DFT results

DFT (LDA) predicts that the (100) surface of SnSiO4 in Pmn21 (5.9 Å film) has an ionization potential of 7.60 eV.
DFT-PBE predicts that Pb substituting for Li (next to 8 Li) in Li3Sb in Fm-3m (8.33% Pb) has an a-axis lattice constant of 6.740 Å, a ⟨dNN⟩ (dopant site, 8-fold coordination) of 2.936 Å and a ΔV_atom/V_atom of 8.680 %.
DFT-PBE gives Mg substituting for Si (site 3 of 4) in SiGe in P1 (1 in 16) a calculated gap between the highest occupied and lowest unoccupied levels of 0.000 eV.
DFT-PBEsol gives the (010) Zn3S2Se surface in Imm2 (11.6 Å thick film) an ionization potential of 5.76 eV.
PBE+D3(BJ) predicts that a (110) slab of sinoite (Si2N2O) (18.7 Å thick film) (remark: doubtful: it includes the strain energy of another functional's geometry) has a surface formation energy of 2.05 J m-2.
DFT-PBE gives a sheet of SnO (remark: doubtful: the cells may differ in a second way, such as a distortion that only some of them made, so their differences needn't come from the stated change) an ionization potential of 5.35 eV.
SCAN gives the (001) rutile GeO2 surface (7.3 Å thick film) an E_vac − E_CBM of 6.68 eV.
DFT-PBEsol predicts that a P dopant on a C site in HfZrC2 in R-3m (1 in every 14 substituted) has an average DOS within approximately ±0.4 eV of the Fermi level of 0.164 states/eV per atom.